Simulation summary

HISS run on regular Si-Si bond near the SiO₂/Si₀.₇₅Ge₀.₂₅(001) interface with Si₀.₇₅Ge₀.₂₅ strained to Si, z = 1.6 Å into Si₀.₇₅Ge₀.₂₅, with z = 0 at interface 1 (remark: one site in one model; shallow levels aren't counted) finished: stable charge across the gap of Si0.75Ge0.25 = 0.00 e